Computed values

Formula & Symmetry & Case & Functional & Remark & Theoretical strength σth without Poisson contraction (uniaxial strain, first Cauchy stress peak) [GPa] & Engineering strain at the peak of the tensile stress–strain curve [%] & Ideal-strength-to-longitudinal-modulus ratio (σ_ideal/M) \\
\hline
SiO2 & P3121 & α-quartz structure, in uniaxial strain normal to (11-20), lateral lattice held & r²SCAN & not checked against measurements & 43.5 & 30 & 0.510 \\